## RbAgGe2 (rubidium silver germanide) (P4/mmm)
DFT-r2SCAN results
density: 2.902 g/cm³
mean distance to the nearest neighbour: 2.651 Å
lattice constant a: 5.255 Å
lattice constant c: 7.017 Å
mean distance from the Ge site to its first shell of neighbours: 2.151 Å

## Ta2PdSb3 (P-4m2), on the lattice of Zr2PdSb3
DFT-r2SCAN results
remark: without LO-TO splitting
highest zone-center phonon: 155 cm-1